La6PSb5 (space group C2/m) | vdW-DF2 | density of states within about 0.4 eV of the Fermi energy: 0.191 states/eV per atom
D022 VAl₃ | hybrid DFT (HSE06) (remark: doubtful: the average over energy may be far from the value at the Fermi level itself, and can even change the other way) | density of states within about 0.4 eV of the Fermi energy: 0.185 states/eV per atom
Hf₅AgSn₃ (space group P6₃/mcm, no. 193), neutral hafnium-on-silver antisite, 36-atom cell | DFT (r2SCAN) | density of states within about 0.4 eV of the Fermi energy: 0.659 states/eV per atom
Nb₃Te₄ (space group P6₃/m, no. 176) | OFR2 | density of states within about 0.4 eV of the Fermi energy: 0.460 states/eV per atom
MoRh₇ (space group Fm3̄m, no. 225) | DFT (r2SCAN) | density of states within about 0.4 eV of the Fermi energy: 1.104 states/eV per atom
Ba2Au4ZnGa3 (space group C222), Al substituting for Ga (4-fold site), 1 in 9 | DFT (r2SCAN) | density of states within about 0.4 eV of the Fermi energy: 0.505 states/eV per atom
CaLaRh₂ (space group P4/mmm, no. 123), neutral vacant rhodium site, 32-atom cell | hybrid DFT (HSE06) | density of states within about 0.4 eV of the Fermi energy: 0.340 states/eV per atom
TaCo2 (space group Fd-3m) | PBEsol+SOC | density of states within about 0.4 eV of the Fermi energy: 1.402 states/eV per atom | largest on-site spin moment: 0.305 Bohr magnetons | maximum absolute site-resolved orbital moment m_orb: 0.031 Bohr magnetons
Pd₁₂In₃Sb (space group P4/mmm, no. 123) | r2SCAN+SOC | density of states within about 0.4 eV of the Fermi energy: 0.589 states/eV per atom
Mg₄RhPd₂Ag (space group R3̄m, no. 166), neutral silver-on-palladium antisite, 32-atom cell | DFT (r2SCAN) | density of states within about 0.4 eV of the Fermi energy: 0.384 states/eV per atom
Y₄PtZn₂Al (space group R3̄m, no. 166), gallium substitutional on zinc, 1 in 8 | GAM | density of states within about 0.4 eV of the Fermi energy: 0.660 states/eV per atom
Y5S7 (space group C2/m), neutral S vacancy (site 4 of 4), 36-atom cell | r2SCAN+rVV10 | density of states within about 0.4 eV of the Fermi energy: 0.202 states/eV per atom